crystal; case; theory; remark; smallest bonded Ga–O distance [angstrom]; maximum Ga–O bond length [angstrom]; Ga(surface)-N(adsorbate) bond distance [angstrom]
amorphous InGaZnO4 with 6.9 OH per nm²; "surface Ga atom (bonded to 3 O, and to N of the adsorbate; 1.2 Å below the adsorbate-free surface's top heavy atom) beside the adsorbed product of the step O-Zr(NEtMe)3* + H2O → O-Zr(NEtMe)2(OH)* + HNEtMe (earlier: Zr(NEtMe)4 binds at O-H and loses NEtMe as HNEtMe), coverage 0.86 per nm²"; r²SCAN+rVV10; "one small patch, and a learned potential made the glass; the surface is metastable, as it has a lower form; the product may have lower forms"; 1.82; 1.87; 1.95